DFT results

[one-shot HSE06 on r2SCAN+rVV10 orbitals and geometries] a free-standing (-101) film of 8 cation layers cut from monoclinic (P21/c) HfO2, with 5 H2O taken up on each face per 35 Å² cell (remark: the same calculation in r2SCAN+rVV10 missed its lab check): surface energy (mean of both faces, relative to the crystal and free H2O at 0 K) = -0.60 J/m2, energy change from the bare film (per H2O taken up, negative if favorable) = -0.897 eV
[r2SCAN on r2SCAN+rVV10 geometries] unsupported (110) nanosheet comprising 6 cationic layers of t-ZrO2 (P42/nmc), indexed on a 3.6 × 3.6 × 5.2 Å cell, with 4 H2O taken up on each face per 26 Å² cell (remark: the same calculation in r2SCAN+rVV10 missed its lab check): surface energy (mean of both faces, relative to the crystal and free H2O at 0 K) = -1.04 J/m2, energy change from the bare film (per H2O taken up, negative if favorable) = -1.204 eV
[PBEsol on r2SCAN+rVV10 geometries] a free-standing (110) film of 10 cation layers cut from rock salt (Fm-3m) MgO, 2×2 cell, with 1 NH3 taken up on each face per 50 Å² cell (remark: not checked against measurements): surface energy (mean of both faces, relative to the crystal and free NH3 at 0 K) = 1.79 J/m2, energy relative to the bulk rock salt (Fm-3m) phase and free NH3 at 0 K = 277.4 meV per cation, energy change from the bare film (per NH3 taken up, negative if favorable) = -1.771 eV
[r2SCAN on r2SCAN+rVV10 geometries] freestanding Hf0.5Zr0.5O2 membrane with (001) faces and 6 cation layers, derived from the polar oIII polymorph (Pca2_1), polar axis c, Hf and Zr in alternate planes, with 1 × (NH2⁻ added on the positive face and H⁺ added on the negative face) per 26 Å² cell (remark: not checked against measurements): surface energy (mean of both faces, relative to the crystal and free NH3 at 0 K) = 1.46 J/m2, energy relative to the bulk monoclinic (P21/c) phase and free NH3 at 0 K = 456.8 meV per cation, energy of the crystal that it was cut from relative to the bulk monoclinic (P21/c) phase = 55.3 meV per cation